formula, system, theory, remark, result
bare ruthenium(0001), "reaction HfCl4 → HfCl3* + Cl* at a full inhibitor layer of butanoic acid (bound by nPrCOOH → C4H7O2* + ½ H2; 6.3 per nm²), less one molecule per cell,, simulation cell cross-section 1.57 nm²", rev-vdW-DF2//r2SCAN+rVV10, "not checked against measurements; includes a rearrangement of the surface; the inhibitors move aside, over an unknown barrier", energy of the adsorbed products relative to the separated reactants -1.59 eV
splitting of Mo(CH2CHCH2)(CO)* into co-products Mo(CO)* and CH2CHCH2* on the (111) face of molybdenum, -, rev-vdW-DF2, this method puts whole depositions too far uphill, energy of reaction with all species adsorbed separately 0.43 eV